Calculated properties

Y2OS2 (P2_1/c), arsenic on the sulfur site (As_{S}) (5-fold site), on 1 of 16 sublattice sites by DFT-r2SCAN -> calculated largest energy gap near the Fermi level 1.466 eV, calculated energy of the lowest unoccupied state relative to the highest occupied state 0.837 eV
Ti3In, film with its surfaces parallel to the (001) planes, ~10 Å slab cut parallel to {10-10} of the hexagonal parent structure, with Al occupying the outermost In sites by DFT-PBEsol -> electron work function 4.04 eV